Simulation summary

MACE-MPA-0 (machine-learned potential) gives YFe4Sn6 (I-42m) a bulk modulus of 83 GPa. PET-OMat-S (machine-learned potential) gives Ce4CuPt3In2 (Amm2) a bulk modulus of 85 GPa.